According to r2SCAN+DMFT at 600 K with a fixed double counting, VZn$_3$ [P4/mmm, No. 123] (double counting: fixed, bands: r2scan, kelvin: 600) has a percentage of magnetic-ion-derived states at the poorer edge of the DMFT gap E$_g$, reported as 0 if E$_g$ is zero or set by a wide band of 0.00 %.
According to PBEsol+DMFT at 600 K with a fixed double counting, Ni$_2$Pd$_3$Cu [P4/mmm, No. 123] has a percentage of magnetic-ion-derived states at the poorer edge of the DMFT gap E$_g$, reported as 0 if E$_g$ is zero or set by a wide band of 0.00 %.